- hcp Ru asymmetric GB, 64°, (8 -9 1 12)/(3 2 -5 -18): r2SCAN meta-GGA radius of the largest empty sphere, measured to the nearest nucleus 2.22 Å